Simulation summary

Formula & System & Method & Remark & Result \\
\hline
F-terminated Si$_{0.5}$Ge$_{0.5}$(100)-(2×1) surface with one F per dimer atom & etch step (*Si)2(*SiF)GeF + HF(g) → (*Si)(*SiF)GeF2 + *SiH (HF breaking the Ge-Si back bond), initial bond lengths at one Ge site: Ge–F 1.74 Å, Ge–Si 2.40, 2.41, 2.46 Å, cell area 1.22 nm² & HSE06-D3(BJ)//r2SCAN+rVV10 & not checked against measurements; one random arrangement of the alloy & adsorption energy before reaction (negative if bound) -0.46 eV; reaction energy (from the separated reactants to the product) 0.23 eV \\
a-SiO$_{2}$ with 4.1 F atoms/nm² & etch step (*O)SiF3 + HF(g) → *OH + SiF4(g) (HF breaking the last Si-O back bond; once the site has reacted with 1 HF), Si site with initial Si-F bond lengths of 1.56, 1.57 and 1.57 Å and Si-O of 1.61 Å, cleavage of the 1.61 Å bond, 1.45 nm² surface cell & HSE06-D3(BJ)//r2SCAN+rVV10 with a ωB97M-V cluster correction & not checked against measurements; one patch of a glass that a learned potential made; one site of one small amorphous model; the surface is metastable, as it has a lower form & adsorption energy before reaction (negative if bound) -0.23 eV; reaction energy (from the separated reactants to the separated products) -0.25 eV; reaction energy (from the separated reactants to the adsorbed products, before desorption) -0.44 eV; desorption energy of the gaseous product 0.19 eV \\